Q: What does PBEsol give for Cd2HgZn2S5 in R3m?
A: The calculated largest energy gap near the Fermi level is 0.607 eV and the calculated ε(lowest unoccupied) − ε(highest occupied) is 0.607 eV.

Q: What does r2SCAN+rVV10 give for As2Te3 in C2/m (remark: doubtful)?
A: The calculated largest energy gap near the Fermi level is 0.573 eV and the calculated ε(lowest unoccupied) − ε(highest occupied) is 0.573 eV.
In the lab, As2Te3 (C2/m) shows a band gap of 1.0 eV (298 K).

Task: estimate the HSE06+D3(BJ) result for substitutional Cl on the O site in Na2SO4-V (1 in every 16 substituted).
Answer: calculated largest energy gap near the Fermi level 2.973 eV, calculated ε(lowest unoccupied) − ε(highest occupied) 2.537 eV, total spin moment per cell 1 Bohr magnetons and maximum local spin moment 0.127 Bohr magnetons

Task: estimate the PBE result for NaLiNb2O6 in R3.
Answer: calculated largest energy gap near the Fermi level 3.237 eV and calculated ε(lowest unoccupied) − ε(highest occupied) 3.237 eV

Q: What does HSE03 give for the neutral Zn vacancy (site 5 of 5) in MgZn5O6 in P3m1 (36-site supercell) (remark: doubtful: the moment doesn't fit the electron count, so bands are partly filled on this k-mesh)?
A: The calculated largest energy gap near the Fermi level is 1.949 eV, the calculated ε(lowest unoccupied) − ε(highest occupied) is 0.000 eV, the total spin moment per cell is 1 Bohr magnetons and the maximum local spin moment is 0.405 Bohr magnetons.

Task: estimate the HSE06@PBE result for a neutral Ge antisite on the Sn site (site 4 of 4) in Sn4GeSeTe4 in Cm (30-site supercell).
Answer: calculated largest energy gap near the Fermi level 0.266 eV and calculated ε(lowest unoccupied) − ε(highest occupied) 0.266 eV

Task: estimate the HSE06 result for HCdOCl in P6_3mc.
Answer: calculated largest energy gap near the Fermi level 4.105 eV and calculated ε(lowest unoccupied) − ε(highest occupied) 4.105 eV

Q: What does PBE give for SnSi5C6 in Cm?
A: The calculated largest energy gap near the Fermi level is 2.106 eV and the calculated ε(lowest unoccupied) − ε(highest occupied) is 2.106 eV.

Q: What does HSEsol give for ordered AlP0.75As0.25 in R3m?
A: The calculated largest energy gap near the Fermi level is 1.959 eV and the calculated ε(lowest unoccupied) − ε(highest occupied) is 1.959 eV.

Q: What does LDA give for substitutional Si on the In site in InGaAlAs3 in P3m1 (1 in every 4 substituted)?
A: The calculated largest energy gap near the Fermi level is 0.399 eV and the calculated ε(lowest unoccupied) − ε(highest occupied) is 0.000 eV.

Task: estimate the r2SCAN result for substitutional P on the C site (next to 1 Hf and 3 Si) in HfSiC2 in P3m1 (5.56% P-doped).
Answer: calculated largest energy gap near the Fermi level 1.403 eV and calculated ε(lowest unoccupied) − ε(highest occupied) 0.000 eV

Q: What does HSE06 give for SrAu2O4 in I4_1/a?
A: The calculated largest energy gap near the Fermi level is 3.194 eV and the calculated ε(lowest unoccupied) − ε(highest occupied) is 3.194 eV.

Q: What does HSE06 give for As substituting for Se in wurtzite ZnSe in P63mc (under +2% of biaxial strain in the (0001) plane, 1 in 18)?
A: The calculated largest energy gap near the Fermi level is 1.641 eV, the calculated ε(lowest unoccupied) − ε(highest occupied) is 0.152 eV and the maximum local spin moment is 0.171 Bohr magnetons.
In experiments on undoped ZnSe (wurtzite, P63mc), the band gap is 2.8 eV (300 K, direct).

Task: estimate the PBE result for Sc4In3N7 in C2/m.
Answer: calculated largest energy gap near the Fermi level 0.538 eV and calculated ε(lowest unoccupied) − ε(highest occupied) 0.538 eV

Task: estimate the LDA result for the neutral Sc vacancy (site 1 of 2) in Y2Sc2InN5 in R3m (30-site supercell) (remark: doubtful: the moment doesn't fit the electron count, so bands are partly filled on this k-mesh).
Answer: calculated largest energy gap near the Fermi level 0.983 eV and calculated ε(lowest unoccupied) − ε(highest occupied) 0.000 eV

Task: estimate the r2SCAN result for a neutral O interstitial in ZnO in F-43m (32-atom cell).
Answer: calculated largest energy gap near the Fermi level 1.031 eV and calculated ε(lowest unoccupied) − ε(highest occupied) 1.031 eV
Experimentally, undoped ZnO (zinc blende, F-43m) has a band gap of 3.27 eV.